When near-interfacial V_O defect containing 2 added F atoms, a-Al2O3 on a-InGaZnO4 (0.2 Å into the amorphous InGaZnO4 from interface 1) is calculated with HISS (remark: one site in one model; a metastable level in HSE06; involves a charge at which the stack's own anions bond to each other; the same calculation in HSE06 missed its lab check), the defect level (+2/+1) above EV of a-InGaZnO4 is 2.27 eV.
We ran TASK on O-site C near the a-SiO2/a-InGaZnO4 interface (1.7 Å into the amorphous InGaZnO4 from interface 1) (remark: one site in one model; one charge is only metastable; the glass itself may hold the carrier; includes a wider rearrangement of the stack; the same calculation in HSE06 missed its lab check) and found that its defect level (+1/0) above EV of a-InGaZnO4 is 2.56 eV.
We ran HISS on interstitial O near the interface of amorphous HfO2 on amorphous InGaZnO4 (3.2 Å into the amorphous HfO2 from interface 2, bonded to 1 Hf + 1 O at charge +2, bonded to 1 Ga + 2 In + 1 Zn at charge -2) (remark: one site in one model; a metastable level in HSE06; the glass itself may hold the carrier; the defect moves or rebonds away from this site; its depth differs with its charge; the same calculation in HSE06 missed its lab check) and found that its defect level (+1/0) above EV of a-InGaZnO4 is 0.98 eV.